BiAuO2 in P2_1/m, (001) facet, d_slab = 11.8 Å | PBEsol | surface energy γ: 0.2 J m-2